DFT results

TiPt7Si5Ge3 in Pm, +2.25% uniaxial strain along [100], other dimensions held | GGA-PBE | DOS within ~0.4 eV of E$_{F}$ 0.419 states/eV per atom
ScBN$_{2}$ in P3m1, trigonal, under 5 GPa | GGA-PBEsol | directional harmonic mean hole mass ⟨1/m$_{h}$*⟩⁻¹ 0.856 m_0 | stiffness matrix element C11 39.23 GPa | stiffness matrix element C12 311.6 GPa | stiffness matrix element C13 165.7 GPa | stiffness matrix element C33 456.9 GPa
Ni$_{2}$ZnSn$_{6}$ in P4/mbm, tetragonal | GGA-PBE | lattice parameter a 6.658 Å | lattice constant c 8.629 Å
NaSbSe2 in R-3m | GGA-PBEsol | average volume per atom 25.3 Å3/atom
Bi$_{2}$Te$_{2}$Se in R3m, rhombohedral | rev-vdW-DF2 | directional harmonic mean hole mass ⟨1/m$_{h}$*⟩⁻¹ 0.091 m_0
CoSi in P6$_{3}$/mmc, hexagonal | WC | DOS within ~0.2 eV of E$_{F}$ 0.492 states/eV per atom | total energy with respect to the P213 structure 254.5 meV atom⁻¹
orthorhombic Ni$_{2}$Ge, sheared by +2.25% between the [010] and [001] axes | GGA-PBE | mean NN distance 2.384 Å | d$_{min}$(Ge–first shell) 2.365 Å | maximum first-shell bond length around germanium 2.818 Å
Hf$_{4}$AlN$_{3}$ in P6$_{3}$/mmc, hexagonal, (0001) biaxial strain, ε = +0.5% | GGA-PBEsol | average volume per atom 13.4 Å3/atom